Simulation summary

| Formula | System | Method | Remark | Theoretical E − E_VBM of the second-lowest majority-spin impurity band in the gap, band average [eV] | Theoretical bottom of the second-lowest in-gap impurity band in the majority-spin channel, referenced to the valence band maximum [eV] | Theoretical upper edge of the second-lowest majority-spin in-gap impurity band relative to the VBM [eV] | Filling of the second-lowest majority-spin dopant-induced band in the gap [%] | Mn projection of the second majority-spin impurity band up from the bottom of the gap [%] | Projected weight on the manganese dopant's neighbours of the second-lowest majority-spin impurity band in the band gap [%] |
|---|---|---|---|---|---|---|---|---|---|
| 2H-stacked MoSe2 (P63/mmc) in which manganese substitutes for 4.17% of the molybdenum atoms (impurity density 6.7×10²⁰ cm⁻³) | bulk layered crystal, periodic array of neutral dopants, at the undoped r2SCAN+rVV10 lattice, site symmetry mm2, no spin-orbit coupling | r2SCAN on r2SCAN+rVV10 geometries | not checked against measurements; another form is close in energy, and other methods may prefer it; the valence band edge is ill-defined | 0.77 | 0.50 | 1.06 | 0.0 | 26 | 26 |